Calculated properties

With r2SCAN meta-GGA, we obtain for H interstitial in amorphous Sn-Zn-O (Sn:Zn = 1:1) (155-atom model no. 3) (remark: a learned potential made the glass; the activation energy is too high, to judge by measurements on In-Ga-Zn oxides) a long-range migration barrier from the deepest site (charge +1) of 1.06 eV.
Calculations on interstitial H in amorphous In-W oxide (In:W = 14:1) (156-atom sample no. 4) with r2SCAN meta-GGA (remark: a learned potential made the glass; the activation energy is too high, to judge by measurements on In-Ga-Zn oxides) yield a long-range migration barrier from the deepest site (charge +1) of 1.20 eV.
Calculations on interstitial H in amorphous In-W-Zn oxide (In:W:Zn = 3:1:2) (mean over samples) with r2SCAN meta-GGA (remark: a learned potential made the glass; the activation energy is too high, to judge by measurements on In-Ga-Zn oxides) yield a long-range migration barrier from the deepest site (charge +1) of 1.26 eV.